Simulation summary

Compound	Case	Functional	Remark	Result
amorphous InGaZnO4 (cooled at 3 K/ps)	O atom (bonded to 3 Ga; 3.53 Å from the defect) at interstitial H (charge -1; as a hydroxyl; nearest metals Zn at 2.4 Å, Ga at 2.5 Å, In at 2.6 Å, In at 2.7 Å and Zn at 3.0 Å)	LAK on r2SCAN geometries	such values missed their lab check; a learned potential made the glass; it may ionize in a larger cell; metals trap two of the electrons, and in HSE06 such forms are almost never as stable as charge +1; includes a lasting rearrangement of the glass	¹⁷O C_Q 4.12 MHz
amorphous In-Ga-Zn oxide (In:Ga:Zn = 4:2:3)	O atom (bonded to 2 In and 2 Ga at 1.84 to 2.41 Å), defect-free, quenched sample 6	LAK on r2SCAN geometries	such values missed their lab check; a learned potential made the glass	¹⁷O C_Q 2.24 MHz
a-In-Zn-O (cation ratio In:Zn = 2:1)	O atom (bonded to 2 In and 2 Zn at 1.98 to 2.19 Å), pristine structure from quench run 2	LAK on r2SCAN geometries	such values missed their lab check; a learned potential made the glass	¹⁷O C_Q 2.00 MHz
a-Ga-Zn-O (cation ratio Ga:Zn = 1:2)	O atom (of a hydroxyl; neighbours Zn at 2.00 Å (which has 4 O), Zn at 2.06 Å (4 O), Zn at 2.08 Å (4 O); H at 0.970 Å; 0.97 Å from the defect) at interstitial H (charge -1; as a hydroxyl; nearest metals Zn at 2.4 Å, Ga at 2.5 Å, Zn at 2.5 Å, Zn at 2.5 Å and Ga at 3.0 Å)	LAK on r2SCAN geometries	such values missed their lab check; a learned potential made the glass; metals trap two of the electrons, and in HSE06 such forms are almost never as stable as charge +1	¹⁷O C_Q -6.61 MHz; electric field gradient asymmetry parameter 0.30
amorphous In-Ga-Zn-O (In:Ga:Zn = 2:1:1)	O atom (bonded to 1 In, 1 Ga and 1 Zn; 3.92 Å from the defect) at an O vacancy (charge 0; the missing O was bonded to 3 In and 1 Ga; nearest metals In at 1.5 Å, In at 1.9 Å, Ga at 2.4 Å, In at 2.8 Å and Zn at 3.2 Å)	r²SCAN	such values missed their lab check; a learned potential made the glass; includes a lasting rearrangement of the glass	¹⁷O C_Q 3.64 MHz; electric field gradient asymmetry parameter 0.22
amorphous In-Ga-Zn-O (In:Ga:Zn = 2:2:1)	O atom (bonded to 1 In and 2 Ga at 1.88 to 2.11 Å), pristine structure from quench run 7	r2SCAN with semicore states	such values missed their lab check; a learned potential made the glass	¹⁷O C_Q 4.57 MHz
a-In-Ga-O (cation ratio In:Ga = 3:1)	O atom (bonded to 2 In and 2 Ga at 2.04 to 2.22 Å), pristine structure from quench run 1	HSE06 on r2SCAN geometries	such values missed their lab check; a learned potential made the glass	¹⁷O C_Q 1.61 MHz
a-In-Ga-O (cation ratio In:Ga = 1:2)	O atom (bonded to 3 Ga at 1.83 to 1.95 Å), pristine structure from quench run 2	r²SCAN	such values missed their lab check; a learned potential made the glass	¹⁷O C_Q 6.08 MHz; electric field gradient asymmetry parameter 0.28
amorphous In-Ga-Zn oxide (In:Ga:Zn = 3:1:2)	O atom (bonded to 2 In and 1 Ga; to 3 In without the defect; 2.73 Å from the defect) at an O vacancy holding one H (charge -1; as H on metal; the missing O was bonded to 3 In; nearest metals In at 1.5 Å, In at 2.2 Å, Ga at 2.5 Å, In at 2.7 Å and In at 3.5 Å)	LAK on r2SCAN geometries	such values missed their lab check; a learned potential made the glass; it may ionize in a larger cell; metals trap two of the electrons, and in HSE06 such forms are almost never as stable as charge +1; includes a lasting rearrangement of the glass	¹⁷O C_Q 3.99 MHz
amorphous In-Ga-Zn-O (In:Ga:Zn = 5:1:6)	O atom (bonded to 2 In and 2 Zn; 3.57 Å from the defect) at interstitial H (charge +1; as a hydroxyl; nearest metals In at 2.5 Å, In at 2.7 Å, In at 2.7 Å, Zn at 2.8 Å and Zn at 3.0 Å)	LAK on r2SCAN geometries	such values missed their lab check; a learned potential made the glass; the sign means little, as η is near 1	¹⁷O C_Q -2.52 MHz
amorphous In-Ga-Zn-O (In:Ga:Zn = 1:1:2)	O atom (bonded to 2 In and 2 Zn; 3.35 Å from the defect) at interstitial H (charge -1; as H on metal; nearest metals Ga at 1.7 Å, In at 1.9 Å, Zn at 2.7 Å, In at 3.1 Å and Zn at 3.2 Å)	HSE06 on r2SCAN geometries	such values missed their lab check; a learned potential made the glass; usually not the lowest form at this charge	¹⁷O C_Q -1.88 MHz
amorphous In-Ga-Zn-O (In:Ga:Zn = 1:3:2)	O atom (bonded to 1 In and 2 Ga; 3.02 Å from the defect) at an O vacancy holding one H (charge +1; as H on metal; the missing O was bonded to 2 In, 1 Ga and 1 Zn; nearest metals Ga at 1.7 Å, In at 2.1 Å, In at 2.6 Å, Zn at 2.6 Å and Ga at 3.7 Å)	HSE06 on r2SCAN geometries	such values missed their lab check; a learned potential made the glass	¹⁷O C_Q 4.23 MHz
amorphous In-Ga-Zn-O (In:Ga:Zn = 5:1:3)	O atom (bonded to 1 Ga and 2 Zn; 3.87 Å from the defect) at interstitial H (charge +1; as a hydroxyl; nearest metals Zn at 2.3 Å, In at 2.6 Å, In at 2.7 Å, In at 2.7 Å and Zn at 3.0 Å)	HSE06 on r2SCAN geometries	such values missed their lab check; a learned potential made the glass	¹⁷O C_Q 4.72 MHz
a-In-Ga-O (cation ratio In:Ga = 1:1)	O atom (bonded to 1 In and 2 Ga at 1.80 to 2.05 Å), pristine structure from quench run 1	r²SCAN	such values missed their lab check; a learned potential made the glass	¹⁷O C_Q 5.73 MHz; electric field gradient asymmetry parameter 0.54
amorphous In-Ga-Zn-O (In:Ga:Zn = 2:3:1)	O atom (bonded to 2 In and 1 Ga at 1.89 to 2.13 Å), pristine structure from quench run 1	HSE06 on r2SCAN geometries	such values missed their lab check; a learned potential made the glass	¹⁷O C_Q 5.38 MHz
a-Ga-Zn-O (cation ratio Ga:Zn = 2:1)	O atom (bonded to 2 Ga and 1 Zn; 3.95 Å from the defect) at interstitial H (charge +1; as a hydroxyl; nearest metals Zn at 2.2 Å, Zn at 2.4 Å, Zn at 2.5 Å, Ga at 2.7 Å and Zn at 2.9 Å)	r²SCAN	such values missed their lab check; a learned potential made the glass	¹⁷O C_Q 5.63 MHz; electric field gradient asymmetry parameter 0.67
a-In-Zn-O (cation ratio In:Zn = 1:1)	O atom (bonded to 2 In and 2 Zn; 3.82 Å from the defect) at an O vacancy holding one H (charge +1; as H on metal; the missing O was bonded to 1 In and 3 Zn; nearest metals Zn at 1.7 Å, In at 2.2 Å, Zn at 2.4 Å, Zn at 2.5 Å and In at 3.3 Å)	HSE06 on r2SCAN geometries	such values missed their lab check; a learned potential made the glass	¹⁷O C_Q 3.65 MHz
non-crystalline Ga2O3	O atom (bonded to 4 Ga; 3.21 Å from the defect) at an O vacancy holding one H (charge +1; as H on metal; the missing O was bonded to 4 Ga; nearest metals Ga at 1.8 Å, Ga at 2.1 Å, Ga at 2.2 Å, Ga at 2.3 Å and Ga at 3.4 Å)	LAK on r2SCAN geometries	such values missed their lab check; a learned potential made the glass	¹⁷O C_Q -1.82 MHz
a-In-Ga-O (cation ratio In:Ga = 2:1)	O atom (bonded to 2 In and 2 Ga; to 1 In and 2 Ga without the defect; 2.85 Å from the defect) at an O vacancy holding one H (charge -1; as H on metal; the missing O was bonded to 2 In and 1 Ga; nearest metals In at 1.4 Å, In at 1.9 Å, Ga at 2.2 Å, In at 3.4 Å and In at 3.4 Å)	r²SCAN	such values missed their lab check; a learned potential made the glass; metals trap two of the electrons, and in HSE06 such forms are almost never as stable as charge +1	¹⁷O C_Q 2.46 MHz; electric field gradient asymmetry parameter 0.54
amorphous In-Ga-Zn oxide (In:Ga:Zn = 2:1:2)	O atom (bonded to 2 In, 1 Ga and 1 Zn at 1.87 to 2.37 Å), defect-free, quenched sample 4	r²SCAN	such values missed their lab check; a learned potential made the glass	¹⁷O C_Q -2.60 MHz; electric field gradient asymmetry parameter 0.45
amorphous In-Ga-Zn-O (In:Ga:Zn = 4:1:1)	O atom (bonded to 4 In; 3.56 Å from the defect) at an O vacancy (charge 0; the missing O was bonded to 2 In and 1 Ga; nearest metals In at 1.6 Å, In at 1.8 Å, Ga at 2.8 Å, In at 3.2 Å and In at 3.9 Å)	LAK on r2SCAN geometries	such values missed their lab check; a learned potential made the glass; includes a lasting rearrangement of the glass	¹⁷O C_Q -2.54 MHz
a-In-Zn-O (cation ratio In:Zn = 1:3)	O atom (bonded to 3 In and 1 Zn; 3.68 Å from the defect) at an O vacancy (charge +2; the missing O was bonded to 1 In and 3 Zn; nearest metals Zn at 2.0 Å, Zn at 2.3 Å, In at 2.6 Å, Zn at 2.7 Å and Zn at 3.3 Å)	LAK on r2SCAN geometries	such values missed their lab check; a learned potential made the glass	¹⁷O C_Q 3.46 MHz
amorphous In-Ga-Zn oxide (In:Ga:Zn = 3:2:1)	O atom (bonded to 3 In; to 4 In without the defect; 2.10 Å from the defect) at an O vacancy (charge +2; the missing O was bonded to 2 In and 1 Zn; nearest metals In at 2.3 Å, In at 2.6 Å, Zn at 2.8 Å, Ga at 2.9 Å and Ga at 3.4 Å)	HSE06 on r2SCAN geometries	such values missed their lab check; a learned potential made the glass	¹⁷O C_Q 5.46 MHz
a-In-Zn-O (cation ratio In:Zn = 1:2)	O atom (bonded to 1 In and 3 Zn; 2.81 Å from the defect) at an O vacancy holding one H (charge +1; as H on metal; the missing O was bonded to 2 In and 2 Zn; nearest metals Zn at 2.0 Å, Zn at 2.1 Å, In at 2.1 Å, In at 2.4 Å and Zn at 3.4 Å)	HSE06 on r2SCAN geometries	such values missed their lab check; a learned potential made the glass	¹⁷O C_Q -2.56 MHz
amorphous In-Ga-Zn oxide (In:Ga:Zn = 10:1:1)	O atom (bonded to 3 In and 1 Ga at 2.06 to 2.27 Å), defect-free, quenched sample 3	LAK on r2SCAN geometries	such values missed their lab check; a learned potential made the glass	¹⁷O C_Q -2.44 MHz
non-crystalline In2O3	O atom (neighbours In at 2.07 Å (which has 6 O), In at 2.09 Å (5 O), In at 2.11 Å (5 O); 2.71 Å from the defect) at interstitial H (charge -1; as H on metal; nearest metals In at 2.0 Å, In at 2.0 Å, In at 2.6 Å, In at 2.8 Å and In at 3.4 Å)	HSE06 on r2SCAN geometries	such values missed their lab check; a learned potential made the glass; usually not the lowest form at this charge	¹⁷O C_Q 4.83 MHz; electric field gradient asymmetry parameter 0.76
amorphous In-Ga-Zn-O (In:Ga:Zn = 3:1:1)	O atom (bonded to 3 In and 1 Ga; 3.44 Å from the defect) at an O vacancy (charge +2; the missing O was bonded to 2 In and 2 Zn; nearest metals In at 2.2 Å, In at 2.3 Å, Zn at 2.4 Å, Zn at 2.8 Å and Zn at 3.0 Å)	LAK on r2SCAN geometries	such values missed their lab check; a learned potential made the glass	¹⁷O C_Q -1.39 MHz
amorphous In-Ga-Zn-O (In:Ga:Zn = 1:3:6)	O atom (bonded to 4 Zn; 2.87 Å from the defect) at an O vacancy (charge 0; the missing O was bonded to 4 Zn; nearest metals Zn at 1.6 Å, Zn at 1.7 Å, Zn at 1.8 Å, Zn at 1.9 Å and Zn at 2.7 Å)	LAK on r2SCAN geometries	such values missed their lab check; a learned potential made the glass	¹⁷O C_Q 2.99 MHz
a-In-Zn-O (cation ratio In:Zn = 5:1)	O atom (bonded to 3 In and 1 Zn; 3.29 Å from the defect) at an O vacancy holding two H (charge +2; as one H on metal and a hydroxyl; the missing O was bonded to 3 In; nearest metals In at 2.1 Å, In at 2.1 Å, In at 2.3 Å, In at 3.4 Å and In at 3.6 Å)	r²SCAN	such values missed their lab check; a learned potential made the glass; includes a lasting rearrangement of the glass	¹⁷O C_Q 3.84 MHz; electric field gradient asymmetry parameter 0.30
amorphous In-Ga-Zn-O (In:Ga:Zn = 2:1:3)	O atom (bonded to 3 Zn; 3.31 Å from the defect) at an O vacancy holding one H (charge -1; as H on metal; the missing O was bonded to 1 In, 2 Ga and 1 Zn; nearest metals Ga at 1.3 Å, In at 1.7 Å, Zn at 2.7 Å, Ga at 3.1 Å and Zn at 3.3 Å)	HSE06 on r2SCAN geometries	such values missed their lab check; a learned potential made the glass; metals trap two of the electrons, and in HSE06 such forms are almost never as stable as charge +1; the sign means little, as η is near 1	¹⁷O C_Q 2.28 MHz
a-Ga-Zn-O (cation ratio Ga:Zn = 5:1)	O atom (bonded to 3 Ga at 1.83 to 1.92 Å), pristine structure from quench run 2	r²SCAN	such values missed their lab check; a learned potential made the glass	¹⁷O C_Q 6.12 MHz; electric field gradient asymmetry parameter 0.31
amorphous In-Ga-Zn oxide (In:Ga:Zn = 1:1:4)	O atom (bonded to 2 In and 2 Zn at 1.99 to 2.18 Å), defect-free, quenched sample 4	HSE06 on r2SCAN geometries	such values missed their lab check; a learned potential made the glass; the sign means little, as η is near 1	¹⁷O C_Q 2.17 MHz